CrVO4-type GaPO4 [Cmcm], ion: Cu, by: interstitial, directions: 1 / r²SCAN (on a learned potential's structures, which DFT didn't relax again where its forces were small, with any size correction from that potential's own relaxations) / copper interstitial migration energy along the most favorable pathway: 1.37 eV
SiO2 [I4/m], ion: Cu, by: interstitial, directions: 1 / r²SCAN (on a learned potential's structures, which DFT didn't relax again where its forces were small, with any size correction from that potential's own relaxations) / copper interstitial migration energy along the most favorable pathway: 1.20 eV
SrCa3CdO5 [R3m] / r²SCAN (on a learned potential's structures, which DFT didn't relax again where its forces were small, with any size correction from that potential's own relaxations) / copper interstitial migration energy along the most favorable pathway: 0.48 eV
CsVTeO6 [Ima2], ion: Cu, by: interstitial, directions: 1 / r²SCAN (on a learned potential's structures, which DFT didn't relax again where its forces were small, with any size correction from that potential's own relaxations) / copper interstitial migration energy along the most favorable pathway: 0.22 eV
alpha-Ga2O3 [R-3c], ion: Cu, by: interstitial, directions: 1 / r²SCAN (on a learned potential's structures, which DFT didn't relax again where its forces were small, with any size correction from that potential's own relaxations) / copper interstitial migration energy along the most favorable pathway: 1.26 eV
Al2O3 [C2/c], ion: Cu, by: interstitial, directions: 1 / PBEsol (on a learned potential's structures, which DFT didn't relax again where its forces were small, with any size correction from that potential's own relaxations) (remark: here with no correction for the supercell's size) / copper interstitial migration energy along the most favorable pathway: 3.13 eV
BaBeGeO4 [P21/c] / r²SCAN (on a learned potential's structures, which DFT didn't relax again where its forces were small, with any size correction from that potential's own relaxations) / copper interstitial migration energy along the most favorable pathway: 0.47 eV
SrLaAlO4 [P42/nmc], ion: Cu, by: interstitial, directions: 1 / r²SCAN (on a learned potential's structures, which DFT didn't relax again where its forces were small, with any size correction from that potential's own relaxations) (remark: here with no correction for the supercell's size) / copper interstitial migration energy along the most favorable pathway: 0.42 eV
BeB2O4 [R-3], ion: Cu, by: interstitial, directions: 1 / r²SCAN (on a learned potential's structures, which DFT didn't relax again where its forces were small, with any size correction from that potential's own relaxations) / copper interstitial migration energy along the most favorable pathway: 0.37 eV
Lu2SiO5 [P21/c], ion: Cu, by: interstitial, directions: 1 / r²SCAN (on a learned potential's structures, which DFT didn't relax again where its forces were small, with any size correction from that potential's own relaxations) / copper interstitial migration energy along the most favorable pathway: 0.85 eV
orthorhombic CaHfO3 [Pnma], ion: Cu, by: interstitial, directions: 1 / r²SCAN (on a learned potential's structures, which DFT didn't relax again where its forces were small, with any size correction from that potential's own relaxations) / copper interstitial migration energy along the most favorable pathway: 0.52 eV
Mg3WO6 [Ia-3], ion: Cu, by: interstitial, directions: 1 / r²SCAN (on a learned potential's structures, which DFT didn't relax again where its forces were small, with any size correction from that potential's own relaxations) / copper interstitial migration energy along the most favorable pathway: 0.48 eV
Y2O2(CO3) [Cmcm], ion: Cu, by: interstitial, directions: 1 / r²SCAN (on a learned potential's structures, which DFT didn't relax again where its forces were small, with any size correction from that potential's own relaxations) / copper interstitial migration energy along the most favorable pathway: 1.02 eV
SiC [Pmc21], ion: Cu, by: interstitial, directions: 1 / r²SCAN (on a learned potential's structures, which DFT didn't relax again where its forces were small, with any size correction from that potential's own relaxations) (remark: here with no correction for the supercell's size) / copper interstitial migration energy along the most favorable pathway: 4.58 eV
ScBO3 [Pnma], ion: Cu, by: interstitial, directions: 1 / r²SCAN (on a learned potential's structures, which DFT didn't relax again where its forces were small, with any size correction from that potential's own relaxations) / copper interstitial migration energy along the most favorable pathway: 1.11 eV
WO3 [P63], ion: Cu, by: interstitial, directions: 1 / r²SCAN (on a learned potential's structures, which DFT didn't relax again where its forces were small, with any size correction from that potential's own relaxations) / copper interstitial migration energy along the most favorable pathway: 0.3 eV
LuFeO3 orthoferrite, ion: Cu, by: interstitial, directions: 1 / r²SCAN+U (on a learned potential's structures, which DFT didn't relax again where its forces were small, with any size correction from that potential's own relaxations) / copper interstitial migration energy along the most favorable pathway: 0.63 eV
GaAlCr2O6 [R3], ion: Cu, by: interstitial, directions: 1 / r²SCAN (on a learned potential's structures, which DFT didn't relax again where its forces were small, with any size correction from that potential's own relaxations) / copper interstitial migration energy along the most favorable pathway: 1.86 eV
CeThO4 [Pmmn] / r²SCAN (on a learned potential's structures, which DFT didn't relax again where its forces were small, with any size correction from that potential's own relaxations) / copper interstitial migration energy along the most favorable pathway: 1.96 eV
CrPO4 [C2/m], ion: Cu, by: interstitial, directions: 1 / r²SCAN (on a learned potential's structures, which DFT didn't relax again where its forces were small, with any size correction from that potential's own relaxations) / copper interstitial migration energy along the most favorable pathway: 1.25 eV
Gd2MgGeO6 [P21/c], ion: Cu, by: interstitial, directions: 1 / r²SCAN (on a learned potential's structures, which DFT didn't relax again where its forces were small, with any size correction from that potential's own relaxations) / copper interstitial migration energy along the most favorable pathway: 0.66 eV
Si39C41 [P-4], ion: Cu, by: interstitial, directions: 1 / r²SCAN (on a learned potential's structures, which DFT didn't relax again where its forces were small, with any size correction from that potential's own relaxations) / copper interstitial migration energy along the most favorable pathway: 2.54 eV
δ′-SrSiO3 / r²SCAN (on a learned potential's structures, which DFT didn't relax again where its forces were small, with any size correction from that potential's own relaxations) / copper interstitial migration energy along the most favorable pathway: 1.05 eV
NiAl6TiO12 [R-3], ion: Cu, by: interstitial, directions: 1 / r²SCAN (on a learned potential's structures, which DFT didn't relax again where its forces were small, with any size correction from that potential's own relaxations) / copper interstitial migration energy along the most favorable pathway: 2.27 eV